Li$_{5}$BiO$_{5}$ in C2/m by hybrid DFT (HSE06) → calculated E$_{g}$ 3.0 eV
Ca3Pd2Ga9 in Immm by DFT (r2SCAN) → C$_{44}$ 60.6 GPa, C$_{55}$ 55.5 GPa, C$_{66}$ 58.3 GPa
Ba$_{2}$PdGe$_{2}$ in C2/m by DFT (r2SCAN) → color coordinate L* 69, CIE a* 5, CIE 1976 b* coordinate 3, CIELAB chroma C* 6
HfZrON2 in I4mm by DFT (r2SCAN) → energy above the ground-state hull 50 meV per atom, cohesive energy (E$_{coh}$) 7.28 eV atom⁻¹, theoretical density 5.94 g/cm3, SOC-corrected formation energy -2.386 eV atom⁻¹